Simulation summary

crystal  space group  theory  remark  result
TcMnLa$_{2}$O$_{6}$  No. 14  r2SCAN+U  -  largest site-resolved magnetic moment 4.14 Bohr magnetons; magnetisation μ$_{0M}$ 0.18 T; energy of the lowest non-ferromagnetic order relative to the ferromagnetic state -77 meV per magnetic atom
FeLaSrO$_{4}$  No. 107  r2SCAN+U  -  volume 14 Å³ per atom
YB  No. 166  r2SCAN+rVV10  -  heat of formation -0.4 eV/atom
Sn$_{2}$SeS$_{3}$  No. 6  r2SCAN+rVV10  -  calculated VBM–CBM gap 1.3 eV
LiNaO  No. 215  hybrid DFT (HSE06)  -  calculated smallest direct band-gap energy E$_{g}$,dir 4.68 eV
TlRbS  No. 62  r2SCAN+rVV10  -  magnetization M 0.0 μB per atom
CrSbO4  Cmmm  DFT (r2SCAN)  -  calculated smallest direct band-gap energy E$_{g}$,dir 1.72 eV
CrTlF$_{3}$  No. 140  r2SCAN+U  -  mass density 6.77 g/cc; formation energy ΔE$_{cp}$ relative to the most competing phases 32 meV/atom
Ni$_{2}$TlSe$_{2}$  No. 139  DFT (r2SCAN)  -  shear modulus G 20 GPa; Young's modulus E 53 GPa
FeMg$_{4}$H$_{6}$  No. 65  hybrid DFT (HSE06)  -  calculated VBM–CBM gap 1.4 eV
Ga$_{2}$AuSrSi  No. 107  DFT (PBE)  -  heat of formation -0.5 eV/atom
Ho5O5Br3Cl2  R-3m  r2SCAN+rVV10  4f moments left out  magnetization M 0.0 μB per atom